{"formula": "SnGeSi₂O₈", "sg": "Pm", "xc": "SevenNet-l3i5 (machine-learned potential)", "heat of formation [eV per atom]": -2.02}
{"formula": "half-Heusler ScNiBi", "sg": "F-43m", "xc": "WC", "computed band gap [eV]": 0.18}